Eu(OH)Cl (R3m) was studied in r²SCAN+rVV10, where its V/N equals 17.7 A^3/atom.

Au₅Cs₄K (P3m1) was studied in DFT-PBE, where its formation energy equals -0.26 eV/atom.